Calculated properties

the gas-phase dissociation Ta(NtBu)(NH2)⁺ → Ta(NH2) + NtBu⁺ (rearranged) was studied in ωB97M-V//ωB97X-D3(BJ) (remark: not checked against measurements), where its dissociation energy at 0 K equals 5.34 eV. the reaction SnF(NH2)2⁺(g) → Sn(NH2)2(g) + F⁺(g) was studied in ωB97M-V//ωB97X-D3(BJ) (remark: not checked against measurements), where its dissociation energy at 0 K equals 13.00 eV. Within ωB97M-V//ωB97X-D3(BJ), the gas-phase dissociation IrMe(CO)⁺ → IrMe + CO⁺ (remark: not checked against measurements; includes a large, rough spin-orbit shift) is found to have a dissociation energy at 0 K of 8.31 eV. Within ωB97M-V//ωB97X-D3(BJ), the gas-phase dissociation Ga(allyl)2⁻ → Ga(allyl) + allyl⁻ (remark: not checked against measurements) is found to have a dissociation energy at 0 K of 1.67 eV. Within ωB97M-V//ωB97X-D3(BJ), the gas-phase dissociation ZrCl4(NH3)⁻ → ZrCl4⁻ + NH3 (remark: not checked against measurements) is found to have a dissociation energy at 0 K of 0.61 eV. Within ωB97M-V//ωB97X-D3(BJ), the gas-phase dissociation Mo(CO)4(PH3)⁺ → Mo(CO)3(PH3) + CO⁺ (remark: not checked against measurements; far from the other functionals) is found to have a dissociation energy at 0 K of 8.40 eV. the gas-phase dissociation GaCl2(dmae)⁺ → GaCl2 + dmae⁺ (rearranged) (dmae: 2-dimethylaminoethoxo) was studied in ωB97M-V//ωB97X-D3(BJ) (remark: not checked against measurements), where its dissociation energy at 0 K equals 0.56 eV. Within ωB97M-V//ωB97X-D3(BJ), the gas-phase dissociation LuF3⁻ → LuF2⁻ + F (remark: not checked against measurements) is found to have a dissociation energy at 0 K of 6.14 eV. the gas-phase dissociation PdCp(NH2)⁺ → PdCp⁺ + NH2 was studied in ωB97M-V//ωB97X-D3(BJ) (remark: not checked against measurements), where its dissociation energy at 0 K equals 1.91 eV. the gas-phase dissociation FeOCl2⁻ → FeCl2 + O⁻ was studied in ωB97M-V//ωB97X-D3(BJ) (remark: not checked against measurements; unsure, as CCSD(T) disagrees), where its dissociation energy at 0 K equals 4.61 eV. the gas-phase dissociation BCl2(dmae)⁺ → BCl2 + dmae⁺ (rearranged) (dmae: 2-dimethylaminoethoxo) was studied in ωB97M-V//ωB97X-D3(BJ) (remark: not checked against measurements), where its dissociation energy at 0 K equals 2.06 eV. Within ωB97M-V//ωB97X-D3(BJ), the gas-phase dissociation HfCl3(OCH2CF3)⁺ (rearranged) → HfCl3 + OCH2CF3⁺ (rearranged) (remark: not checked against measurements) is found to have a dissociation energy at 0 K of 2.49 eV. Within ωB97M-V//ωB97X-D3(BJ), the gas-phase dissociation Si(OMe)3(OAc)⁺ → Si(OMe)2(OAc) + OCH3⁺ (rearranged) (remark: not checked against measurements) is found to have a dissociation energy at 0 K of 2.80 eV. the fragmentation of gaseous IrCl(CO)3⁺ to Ir(CO)3⁺ and a neutral Cl atom was studied in ωB97M-V//ωB97X-D3(BJ) (remark: not checked against measurements), where its dissociation energy at 0 K equals 2.68 eV. gas-phase fragmentation of the SbHBr⁻ anion to Br⁻ and neutral SbH was studied in ωB97M-V//ωB97X-D3(BJ) (remark: not checked against measurements), where its dissociation energy at 0 K equals 1.04 eV. the gas-phase dissociation ZrF4(CO)⁺ (in loosely held pieces) → ZrF4⁺ + CO was studied in ωB97M-V//ωB97X-D3(BJ) (remark: not checked against measurements; DFT may falsely share the charge between the ion's pieces), where its dissociation energy at 0 K equals 1.83 eV. the gas-phase dissociation ZnCl2(SMe2)⁺ (in loosely held pieces) → ZnCl(SMe2) + Cl⁺ was studied in ωB97M-V//ωB97X-D3(BJ) (remark: not checked against measurements), where its dissociation energy at 0 K equals 8.63 eV. Within ωB97M-V//ωB97X-D3(BJ), the reaction PH2(CF3)⁺(g) → PH(CF3)(g) + H⁺(g) (remark: not checked against measurements) is found to have a dissociation energy at 0 K of 6.71 eV. gas-phase fragmentation of the GeFCl2⁻ anion to Cl⁻ and neutral GeFCl was studied in ωB97M-V//ωB97X-D3(BJ) (remark: not checked against measurements), where its dissociation energy at 0 K equals 2.02 eV. Within ωB97M-V//ωB97X-D3(BJ), the gas-phase dissociation Al(NEt2)3⁺ → Al(NEt2)2 + NEt2⁺ (rearranged) (remark: not checked against measurements) is found to have a dissociation energy at 0 K of 2.10 eV. Within ωB97M-V//ωB97X-D3(BJ), the gas-phase dissociation AsI⁺ → As + I⁺ (remark: not checked against measurements) is found to have a dissociation energy at 0 K of 3.90 eV. the gas-phase dissociation GeH3F⁺ (rearranged) → GeH2F⁺ + H was studied in ωB97M-V//ωB97X-D3(BJ) (remark: not checked against measurements), where its dissociation energy at 0 K equals 1.70 eV. Within ωB97M-V//ωB97X-D3(BJ), the reaction SiHFCl2⁺(g) → SiFCl2(g) + H⁺(g) (remark: not checked against measurements) is found to have a dissociation energy at 0 K of 5.95 eV. the gas-phase dissociation InMeEt⁻ → InMe⁻ + C2H5 was studied in ωB97M-V//ωB97X-D3(BJ) (remark: not checked against measurements), where its dissociation energy at 0 K equals 2.04 eV. the gas-phase dissociation BMe3(NH3)⁺ → BMe2(NH3)⁺ + CH3 was studied in ωB97M-V//ωB97X-D3(BJ) (remark: not checked against measurements), where its dissociation energy at 0 K equals 0.22 eV. the gas-phase dissociation Al(O)Me⁻ → AlO + CH3⁻ was studied in ωB97M-V//ωB97X-D3(BJ) (remark: not checked against measurements), where its dissociation energy at 0 K equals 3.84 eV. the gas-phase dissociation GeClBr2⁻ → GeBr2 + Cl⁻ was studied in ωB97M-V//ωB97X-D3(BJ) (remark: not checked against measurements), where its dissociation energy at 0 K equals 2.29 eV. Within ωB97M-V//ωB97X-D3(BJ), MoO2(NH2)2⁺ → MoO2(NH2)⁺ + NH2 (gas phase) (remark: not checked against measurements) is found to have a dissociation energy at 0 K of 2.76 eV. the gas-phase dissociation ZnMe(StBu)⁺ → Zn(StBu)⁺ + CH3 was studied in ωB97M-V//ωB97X-D3(BJ) (remark: not checked against measurements), where its dissociation energy at 0 K equals 2.35 eV. gas-phase fragmentation of the TaCl4Br⁻ anion to Br⁻ and neutral TaCl4 was studied in ωB97M-V//ωB97X-D3(BJ) (remark: not checked against measurements), where its dissociation energy at 0 K equals 2.29 eV. the gas-phase dissociation GeMeI⁺ → GeI + CH3⁺ was studied in ωB97M-V//ωB97X-D3(BJ) (remark: not checked against measurements), where its dissociation energy at 0 K equals 3.91 eV. the gas-phase dissociation AsH(SiH3)⁺ (rearranged) → As(SiH3)⁺ (rearranged) + H was studied in ωB97M-V//ωB97X-D3(BJ) (remark: not checked against measurements), where its dissociation energy at 0 K equals 3.10 eV.